Calculations on TlBa2NbO6 in Fm-3m, cubic with HSE06 yield a calculated least direct gap of 4.09 eV, a calculated band gap with spin-orbit coupling of 3.78 eV, a density of 7.49 g/cm³ and an energy above competing phases of -23 meV/atom.